First-principles data

Q: What does r2SCAN+rVV10 give for Sc3InSe4 (#25)?
A: The energy of formation is -1.69 eV per atom.

Q: What does r2SCAN+rVV10 give for CoTa2S6 (#12)?
A: The energy of formation is -0.97 eV per atom.

Task: estimate the r2SCAN+U result for Ca2Cu3Mn3Tc8O24 (Pm-3).
Answer: energy of formation -1.84 eV per atom

Q: What does r2SCAN give for Zr2ON2 (Immm)?
A: The energy of formation is -2.29 eV per atom.

Q: What does r2SCAN+U give for MnAlZrO5 (#14)?
A: The energy of formation is -3.07 eV per atom.

Experiment gives Sr3P2 (phase not stated) a formation enthalpy of -152 kcal/mol (298 K).
Q: What does r2SCAN give for Sr3P2 (Pnma) (no spin)?
A: The energy of formation is -1.27 eV per atom.

Q: What does r2SCAN give for FeCoAl2 (#139)?
A: The energy of formation is -0.37 eV per atom.

Q: What does r2SCAN+rVV10 give for Hg3BeS4 (#144)?
A: The energy of formation is -0.42 eV per atom.